PET-OMAD-S (machine-learned potential) run on TiPtSiGe (Pmc2_1), +1.5% biaxial strain in the (001) plane (remark: doubtful: it relaxed to a cell whose proportions differ from the given one's by over 8%) finished: volume = 15.7 Å³ per atom
r2SCAN+rVV10 run on Ga4GeTe7 (P-3m1) finished: volume = 27.3 Å³ per atom
LDA run on Pt2LiZn (P4/mmm) finished: volume = 12.8 Å³ per atom
PBE+D3(BJ) run on W3S5Se (Cm), +1% biaxial strain in the (001) plane finished: volume = 18.1 Å³ per atom